As2SSe2 [C2/m], at 1 GPa | HSE06+D3(BJ) (remark: doubtful) | photon energy at which the absorption coefficient reaches 10 μm⁻¹: 1.518 eV
CoCu<sub>3</sub>Sc<sub>4</sub> [P4/mmm, no. 123] | r2SCAN meta-GGA | average volume per atom: 16.6 Å3/atom
Hg<sub>5</sub>MgSeTe<sub>5</sub> [P3m1, no. 156] | WC | calculated band-gap energy: 0.00 eV
Ir<sub>2</sub>Si<sub>2</sub>U [I4/mmm, no. 139] | DFT (PBEsol) | incompressibility: 210 GPa